Computed values

[PBEsol] monoclinic GeHfO8Sn2 [Cm], neutral O-site vacancy (V_O) (site 6 of 8), 36-atom cell, from the pure elements: ΔEf = 4.96 eV